Simulation summary

crystal; space group; system; functional; DOS near E_F (about ±0.2 eV) [states/eV per atom]
CSi₃ (11-20) surface; R3m, rhombohedral; 5.1 Å film; r2SCAN; 0.371
CN₃Nb₂V₂ (100) surface; Imm2, orthorhombic; 7.2 Å film; PBE; 0.679
Ag₃In (10-10) surface; P-3m1, trigonal; 7.8 Å film; r2SCAN; 0.319
In (0001) surface; P6₃/mmc, hexagonal; 5.4 Å film; PBEsol+SOC; 0.679